First-principles data

xenotime-type AsLuO4 was studied in r2SCAN, of the electrons alone, at long wavelengths, where its birefringence δ equals 0.120 and its optical refractive index equals 1.850.

DyNbO4 (I41/amd) was studied in r2SCAN, of the electrons alone, at long wavelengths, where its birefringence δ equals 0.151 and its optical refractive index equals 1.947.

Within HSE06, of the electrons alone, at long wavelengths, Ga2O6Sr3 (#139) is found to have a birefringence δ of 0.060 and an optical refractive index of 1.887.

HfO5Y2 (#62) was studied in r2SCAN, of the electrons alone, at long wavelengths, where its birefringence δ equals 0.049 and its optical refractive index equals 2.136.

N2OTiZn2 (#186) was studied in r2SCAN, of the electrons alone, at long wavelengths, where its birefringence δ equals 0.062 and its optical refractive index equals 2.471.

Na2Nb4O11 (#167) was studied in r2SCANh, of the electrons alone, at long wavelengths, where its birefringence δ equals 0.083 and its optical refractive index equals 2.280.

CdZnGe2P4 (I-4) was studied in r2SCANh, of the electrons alone, at long wavelengths, where its birefringence δ equals 0.028 and its optical refractive index equals 3.152.

β-Mg2O7P2 was studied in HSE06, of the electrons alone, at long wavelengths, where its birefringence δ equals 0.031 and its optical refractive index equals 1.608. In experiments on Mg2O7P2 (monoclinic, P21/c), the refractive index is 1.604 (at 589 nm).